compound	space group	system	method	remark	formation energy with Fermi level in mid gap [eV]
wurtzite GaAs	-	As monovacancy (V_As), in the growth limit that most favours this defect	r²SCAN with HSE06 band edges	further charges may be stable	2.71
grossite CaAl4O7	-	substitutional Cl impurity at the O site (Cl_O), 8f (0.12, 0.25, 0.65), growth conditions giving the lowest defect formation energy	r²SCAN with HSE06 band edges	-	1.69
Sr2GaSbO6	I4/m	Si on Ga's site, in the growth that favours it most	r²SCAN with HSE06 band edges	-	1.13
CdZn4Te4Se	Imm2	substitutional Al impurity at the Zn site (Al_Zn), Wyckoff position 4d (0, 0.4, 0.03), growth conditions most favorable for the defect	r²SCAN+rVV10 with HSE06 band edges	-	0.25
Ba3MoO6	C2/m	O monovacancy (V_O), 4i site, fractional coordinates 0.3, 0, 0.2, growth regime where this defect forms most readily	r²SCAN with HSE06 band edges	further charges may be stable; The perfect crystal gains by a distortion that a defect or a carrier set off in another calculation, so it is probably unstable at 0 K, and these numbers are for the undistorted form	-2.01
HgCd4Se5	P3m1	Cd vacancy, site 1b at 1/3 2/3 0.1, in the growth that favours it most	r²SCAN+rVV10 with HSE06 band edges	-	0.81
cristobalite-like GeSe2	I-42d	substitutional N impurity at the Se site (N_Se), in the growth limit that most favours this defect	r²SCAN+rVV10 with HSE06 band edges	further charges may be stable	2.38
wurtzite InN	P63mc	N monovacancy (V_N), Δμ from equilibrium with the host's decomposition products	r²SCAN with HSE06 band edges	further charges may be stable	0.27
LaBiCu2O2S2	P4mm	Bi vacancy, in the growth that favours it most	r²SCAN with HSE06 band edges	further charges may be stable	2.39
rock-salt YN	Fm-3m	substitutional Zr impurity at the Y site (Zr_Y), in the growth limit that most favours this defect	r²SCAN with HSE06 band edges	further charges may be stable; Its formation energy is below zero at every Fermi level, so either the crystal takes up this defect in bulk, or a competing phase that would limit it isn't listed	-0.89
K2LiInAs2	Cmce	Mg on In's site, in the growth that favours it most	r²SCAN+rVV10 with HSE06 band edges	-	-0.11
Cu2TiSe3	C2/m	H at an interstitial site (H_i), in the growth limit that most favours this defect	r²SCAN with HSE06 band edges	-	1.58
CsSnSe3	P-1	substitutional F impurity at the Se site (F_Se), 2i site, fractional coordinates 0.34, 0.21, 0.95, growth regime where this defect forms most readily	r²SCAN+rVV10 with HSE06 band edges	further charges may be stable	0.71
In2Te2Se	Cc	Te on Se's site, in the growth that favours it most	r²SCAN+rVV10 with HSE06 band edges	-	-0.01
IrP2	P21/c	substitutional C impurity at the P site (C_P), at (0.17, 0.12, 0.81), Wyckoff 4e, for the growth condition that minimizes the defect's E_f	r²SCAN with HSE06 band edges	-	2.52
Bi2Se2S	Pnma	substitutional N impurity at the S site (N_S), in the growth limit that most favours this defect	r²SCAN+rVV10 with HSE06 band edges	-	2.82
Ca5Ga2As6	Pbam	Se on As's site, site 4h at 0.16 0.1 0.5, in the growth that favours it most	r²SCAN with HSE06 band edges	-	0.94
CsMgH3	R-3m	substitutional Sr impurity at the Cs site (Sr_Cs), Wyckoff 6c, x = 0, y = 0, z = 0.21, at equilibrium with the competing phases the host would decompose into	r²SCAN with HSE06 band edges	further charges may be stable	-0.16
Cu3PS4	Pmn21	Zn on Cu's site, site 2a at 0 0.15 0, in the growth that favours it most	r²SCAN with HSE06 band edges	-	1.14
SrIn2O4	Pnma	Sr vacancy, in the growth that favours it most	r²SCAN with HSE06 band edges	further charges may be stable	1.97
CsGaSe3	P21/c	As on Se's site, site 4e at 0.05 0.68 0.86, in the growth that favours it most	r²SCAN+rVV10 with HSE06 band edges	-	0.96
Cs2RbGe2Br7	C2/m, No. 12	Tm incorporated on the Ge sublattice, μ_i fixed by the host's decomposition phases	r²SCAN+rVV10 with HSE06 band edges	-	1.20
SrCuScSe3	P21/m	substitutional Pr impurity at the Sr site (Pr_Sr), in the growth limit that most favours this defect	r²SCAN with HSE06 band edges	-	0.38
brannerite-type ZnV2O6	C2/m	Ni on Zn's site, in the growth that favours it most	r²SCAN with HSE06 band edges	-	0.11